Simulation summary

Ag2Sc2USe6 in C2/m
functional: HSE06
calculated smallest valence-to-conduction band separation at the same k-point: 2.23 eV

LaFeC2 in #76
functional: r2SCAN
modulus of rigidity (G): 82.8 GPa
Young's modulus: 207 GPa
lateral contraction ratio ν: 0.25
volumetric mass density: 6.50 g/cm3
bulk modulus B: 136 GPa
universal anisotropy index (5G_V/G_R + K_V/K_R − 6): 0.13

CuAsS2 in Pnma
functional: r2SCAN+rVV10
average Bader volume of Cu: 13.0 Å3
average Bader volume of As: 18.8 Å3
average Bader volume of S: 22.0 Å3

Mg2ZrIn3 in #65
functional: r2SCAN
average Bader volume of Mg: 7.2 Å3
average Bader volume of Zr: 20.6 Å3
average Bader volume of In: 31.8 Å3

RbTl4F12 in Im-3m
functional: r2SCAN
volume-normalized absorption cross section of a small nanosphere in water (400–700 nm): 0.87 μm²/μm³
volume-normalized absorption cross section of a small nanosphere in water (700–1350 nm): 36 μm²/μm³

Rb2Ce2S5 in #64
functional: r2SCAN+rVV10 shifted to the HSE06 gap
refractive index n (λ → ∞): 2.81
optical dielectric constant: 7.90
refractive index at a wavelength of 589 nm: 2.89
static electronic birefringence: 0.637
birefringence (λ = 589 nm): 0.490
photon energy hν at the 1 per micron onset of direct absorption: 1.46 eV

Li2MnV(PO4)2 in #11
functional: HSE06
calculated smallest valence-to-conduction band separation at the same k-point: 3.92 eV

Rb3Y2PuO6 in #12
functional: r2SCAN+U
mean atomic volume: 17.6 A^3/atom